Calculated properties

Task: estimate the LAK ΔSCF on r2SCAN geometries result for the nearest metal to an H on metal at an O vacancy holding two H (charge 0) in InGaZnO<sub>4</sub> with an amorphous structure (remark: not checked against measurements; a learned potential made the glass; some sites include a lasting rearrangement of the glass).
Answer: average Ga 2p binding energy shift for 7 sites occupied by Ga, with respect to the Ga average in the defect-free film 0.08 eV, minimum Ga 2p core-level binding-energy shift over 7 Ga sites (relative to the Ga mean in the defect-free film) -0.31 eV, highest gallium 2p binding-energy shift among the 7 sites occupied by gallium, with that element's mean in the defect-free film taken as zero 0.28 eV, 1σ of the Ga 2p CLS (N = 7 sites with Ga as that atom) 0.22 eV, average In 3d binding energy shift for 8 sites occupied by In, with respect to the In average in the defect-free film 0.04 eV and minimum In 3d core-level binding-energy shift over 8 In sites (relative to the In mean in the defect-free film) -0.21 eV

Task: estimate the HSE06 ΔSCF on r2SCAN+rVV10 geometries result for a C atom (bonded to 3 H and N; one of 4 alike) of gaseous tetrakis(ethylmethylamido)titanium (Ti(NEtMe)4) (molecule in isolation).
Answer: C 1s core-electron binding energy (CEBE) relative to vacuum after calibration to a single measured line 290.66 eV and E<sub>B</sub>(C 1s) − E<sub>B</sub>(C 1s of C bonded to 4 H in gas-phase CH<sub>4</sub>) -0.19 eV

Q: What does r2SCAN+rVV10 give for the reaction B-O + H2O → B-OH + H-O of one molecule with one B-O bond in B- and P-doped silica glass with B:P:Si = 3:2:14 (simulated as Si<sub>28</sub>B<sub>6</sub>P<sub>4</sub>O<sub>75</sub>) (one representative 1.38 Å B–O bond in a 142° B–O–P linkage, with 3 O ligands on the attacked B and 1 B and 1 P on the leaving O) (remark: not checked against measurements; the glass is a bond-switching model)?
A: The pre-reactive complex energy relative to the separated reactants (free molecule and empty glass) is -0.52 eV.

Task: estimate the r2SCAN+rVV10 result for one H2 molecule in densified a-SiO<sub>2</sub> (energetically preferred site in one glass model, centered 2.7 Å from the nearest atom of the unperturbed network, closest approach H–O at 2.47 Å, guest at rest) (remark: the glass is a bond-switching model).
Answer: molecular Bader charge 0.00 e, bond length r of the molecule 0.745 angstrom, maximum atomic displacement of the glass 0.02 angstrom and host strain energy 0.00 eV